We ran ωB97M(2)//PBE0-D3(BJ) on the gas-phase reaction GaH2(SiH3) → GaH + SiH4 (remark: not checked against measurements) and found that its ΔH(298 K) of reaction is 70.3 kJ mol⁻¹.
We ran GGA-PBEsol on rutile TiO2 with 2 Ti replaced by Al and 1 oxygen vacancy in a supercell of 8 formula units (film orientation: (101), in-plane lattice: clamped to RuO2, space group: P1, configuration: lowest in energy found) (remark: not checked against measurements) and found that its calculated bandgap is 2.19 eV.
We ran HSE on Mg-doped wurtzite ZnO with Mg on 50% of cation sites, confined to alternate (0001) planes (fully relaxed Zn24Mg24O48 supercell, single-domain) (remark: the same calculation in r2SCAN+rVV10 missed its lab check) and found that its d33 is 14.2 pm/V, its d31 is -6.1 pm/V, its d15 is -8.4 pm/V and its piezoelectric strain coefficient d33,f of a laterally clamped film, along c is 7.73 pm/V.
When cleavage along the (0001) plane of Si3N4 in P63/m, hexagonal (structure type: β-Si3N4, interlayer distance at cut: 1.45 Å, termination: Si + N on each side) is calculated with r²SCAN (remark: on a k-mesh that may miss the band edges), the calculated energy gap E_g with the separation across the cleavage plane rigidly increased by 1.4 Å is 1.46 eV, the calculated energy gap E_g with the separation across the cleavage plane rigidly increased by 1.9 Å is 1.04 eV, the calculated energy gap E_g with the separation across the cleavage plane rigidly increased by 2.6 Å is 0.84 eV and the calculated energy gap E_g with the separation across the cleavage plane rigidly increased by 3.6 Å is 0.78 eV.
We ran r²SCAN+rVV10 on r²SCAN geometries on an additional potassium atom in the amorphous Al3O3N matrix (q = +1 e, averaged over the simulation cells) (remark: not checked against measurements; a learned potential made the glass; a lower path may be missing) and found that its energy barrier to migrate 10 Å from the most stable site is 3.76 eV.
When nitrogen incorporated in place of oxygen in an amorphous In-Ga-O network (In-to-Ga ratio of 2 to 1) (at the oxygen site with four indium nearest neighbours at 2.08, 2.14, 2.15 and 2.40 Å prior to defect formation) is calculated with HSE (remark: a learned potential made the glass; not checked against measurements, and a related check on crystals missed; one site in one model), the reaction energy for filling the oxygen vacancy with ½N2 (charge state 0 → -1, Fermi level at the CBM, negative if favorable) is 0.88 eV and the reaction energy for filling the oxygen vacancy with ½N2 (charge state +2 → -1, Fermi level at the CBM, negative if favorable) is 1.21 eV.
We ran transition-state theory on optB88-vdW//r²SCAN+rVV10 on RuO4 adsorbed on a full inhibitor layer of pyridine (bound by pyridine → C5H4N* + ½ H2; 4.5 per nm²) on bare TiN(100) surface (supercell area of 1.78 nm²) (remark: not checked against measurements; its electronic state is in doubt; the adsorbed precursor is ionized, so this holds only at about one per cell; with estimated vibrations) and found that its Arrhenius E_a for molecular desorption at 250 °C is 1.52 eV, its decadic logarithm of the molecular desorption rate constant in s⁻¹ at 150 °C is -2.7, its decadic logarithm of the molecular desorption rate constant in s⁻¹ at 250 °C is 0.8 and its decadic logarithm of the molecular desorption rate constant in s⁻¹ at 350 °C is 3.1.
When cyclo[CH2CH2CH2CHCH] adsorbed on Si/Ti-terminated C54-TiSi2(131) (axes a < b < c) is calculated with rev-vdW-DF2, the change in zero-point energy upon adsorption is 0.02 eV, the net atoms-in-molecules (AIM) charge of the adsorbate is -1.27 e, the adsorption-induced work function shift Δφ for a surface area of 1.11 nm² per adsorbate is -0.42 eV and the wavenumber of the stiffest harmonic adsorbate mode is 2997 cm^-1.
When gaseous RhF(CO)2 (name: dicarbonylfluororhodium) is calculated with ωB97M-V//ωB97X-D3(BJ) (remark: not checked against measurements), the vertical ionization potential is 9.60 eV, the adiabatic ionisation energy is 9.26 eV, the vertical electron affinity (VEA) is 1.39 eV, the AEA is 1.87 eV and the vertical detachment energy of the anion is 2.43 eV.
When the reaction [Ir(NH3)2(H2O)4]³⁺ + NH3 ⇌ [Ir(NH3)3(H2O)3]³⁺ + H2O in aqueous solution is calculated with PBE0-D3(BJ)/SMD//B3LYP-D4 with no outer waters (remark: the same calculation in ωB97M-V/SMD missed its lab check; the method's mean absolute error on like measurements is 8.8 log units), the log10 of the complex formation constant at 25 °C is 15.1.
When CH3CHCH/IrAl(110) with mixed Al/Ir termination is calculated with rev-vdW-DF2, the minimum adsorbate–surface C–Ir distance is 2.08 angstrom, the minimum adsorbate–surface C–Al distance is 2.30 angstrom, the longest C-H bond length in the adsorbate is 1.12 angstrom and the length of the longest C-C bond within the adsorbed species is 1.51 angstrom.
We ran r²SCAN on slip by 1/2[1-10] on (111) in InSb in F-43m (in the shuffle set, under 3% tensile strain along the plane's normal, counting the work against that constant stress) (remark: not checked against measurements) and found that its γ_usf, relaxed parallel as well as perpendicular to the slip plane is 698 mJ/m² and its u_max/u_slip on the γ-line, relaxed both normal to the plane and sideways is 0.5.
We ran LAK on r²SCAN geometries on a Zn atom (bonded to 4 O; 3.27 Å from the defect) at interstitial H (charge -1; as a hydroxyl; nearest metals In at 2.4 Å, Zn at 2.5 Å, Zn at 2.6 Å, Zn at 2.8 Å and Zn at 2.9 Å) in amorphous In-Zn mixed oxide with a molar In-to-Zn ratio of 1:3 (remark: such values missed their lab check; a learned potential made the glass; it may ionize in a larger cell; metals trap two of the electrons, and in HSE06 such forms are almost never as stable as charge +1; includes a lasting rearrangement of the glass) and found that its ⁶⁷Zn quadrupole coupling constant (C_Q) is 19.4 MHz.
We ran rev-vdW-DF2 on surface-bound CH3Cl on silicon-terminated CoSi2(111) and found that its longest C-H bond length in the adsorbate is 1.10 angstrom and its d(C–Cl) in the adsorbate is 1.80 angstrom.
When an isolated pair of neutral F and K atoms (lowest electronic state found, relative to the separate atoms) is calculated with scalar-relativistic PBE0 (remark: not checked against measurements), the two-body interaction energy at 0.9 Å separation is 50.08 eV, the two-body interaction energy at 1 Å separation is 31.26 eV, the two-body interaction energy at 1.1 Å separation is 20.08 eV, the two-body interaction energy at 1.2 Å separation is 12.75 eV, the two-body interaction energy at 1.3 Å separation is 7.394 eV and the two-body interaction energy at 1.4 Å separation is 3.352 eV.
We ran HSE06 + transition-state theory with r²SCAN prefactors on H_i defect in amorphous In-Zn oxide, cation ratio In:Zn = 1:2 (mean over samples) (remark: a learned potential made the glass; the activation energy is too high, to judge by measurements) and found that its log10(D [cm²/s]) (q = +1, T = 100 °C) is -17.9, its log10(D [cm²/s]) (q = +1, T = 200 °C) is -14.3, its log10(D [cm²/s]) (q = +1, T = 300 °C) is -12.0 and its log10(D [cm²/s]) (q = +1, T = 400 °C) is -10.4.